First-principles data

- monoclinic zirconium oxide, defect pair of a Nb-for-Zr substitution and a La-for-Zr substitution, charge +1, spin 1/2, about C1 symmetry, nucleus: O with 2 Zr at 2.06 to 2.11 Å, 1 O at 2.10 Å and 1 La at 2.36 Å, 2.1 Å from the atom with the most spin: r²SCAN on HSE06 geometries (remark: a lower, rearranged state exists; in a test radical the isotropic part was over 25% off the all-electron value) isotropic ¹⁷O hyperfine coupling a -79.0 MHz, axial ¹⁷O hyperfine coupling b (A∥ = a + 2b) -74.0 MHz
- monolayer HfSSe on monolayer HfS2, S-Hf-Se from the bottom, in AbC AbC stacking, stacking notation starts at the bottom, capitals mark anions, common in-plane lattice imposed on the layers: optB86b-vdW (remark: not checked against measurements; sensitive to the choice of valence shells) interlayer spacing between the facing atomic planes 2.954 Å
- zinc-blende GaP [F-43m], Mg on Ga's site next to interstitial H, charge -1, spin 1/2, about Cs symmetry, nucleus: Ga with 4 P at 2.34 to 2.37 Å and 1 H at 2.61 Å, 3.88 Å from the atom with the most spin, mean of 2 alike: r²SCAN on HSE06 geometries (remark: this charge is never the stable one) net spin on the atom (in its Voronoi cell) 0.011 electrons
- ZrN (zirconium mononitride) [Fm-3m, no. 225], vacancy-mediated migration of K, Zr-site species + V_Zr pair, chemical-potential range cut off by elemental precipitation or spontaneous vacancies, stability against other compounds not imposed: DFT-r2SCAN (remark: this method missed its lab check; diffusion in real samples may be far faster) activation energy of diffusion with equilibrium vacancies (Zr-rich) 6.32 eV, activation energy of diffusion with equilibrium vacancies (N-rich) 4.11 eV